Computed values

formula  space group  case  method  remark  result
Y2Ir2In  Immm  +3% biaxial strain in the (100) plane  r²SCAN  -  mean density of states in a window of roughly ±0.2 eV centred on E$_{F}$ 0.638 states/eV per atom; E$_{strain}$ 17.02 meV atom⁻¹; average in-plane normal stress (+ tensile, − compressive) 3.893 GPa
Hf2Si  I4/mcm  +1% uniaxial strain along [110]  HSE06  without LO-TO splitting  highest-frequency Γ mode without LO–TO splitting 346 cm^-1